DFT results

Crystal, Case, Method, Remark, E_detach (one atom to an isolated adatom) [eV], Fragmentation energy into adsorbed clusters of 4 and 2 atoms [eV], Fragmentation energy into adsorbed clusters of 3 and 3 atoms [eV]
6-atom W cluster on a free-standing MoS2 monolayer with 1/16 of the top-layer S atoms removed, "lowest-energy structure found, unreacted with the surface", rev-vdW-DF2, the same calculation in r2SCAN+rVV10 missed its lab check; each separated part has a vacancy of its own; rests on an intact structure that is metastable against reacting with the surface, 0.91, 2.14, 2.75
adsorbed nickel cluster of 6 atoms on single-layer MoSe2, "lowest-energy structure found, unreacted with the surface", rev-vdW-DF2, the same calculation in r2SCAN+rVV10 missed its lab check; rests on an intact structure that is metastable against reacting with the surface, 0.39, 0.64, 0.70